First-principles data

crystal & symmetry & theory & result \\
\hline
calcium ruthenium silicide (CaRuSi) & P4/nmm, tetragonal & DFT-r2SCAN & calculated density 4.68 g/cc; formation energy with respect to competing phases -66 meV per atom; atomization energy per atom 5.07 eV atom⁻¹; N(E$_F$) 0.32 per eV per atom \\
silver scandium sulfide (AgScS$_2$) & P$\bar{3}$m1, trigonal & r2SCAN+rVV10 & calculated density 4.75 g/cc; formation energy with respect to competing phases -15 meV per atom; atomization energy per atom 4.82 eV atom⁻¹ \\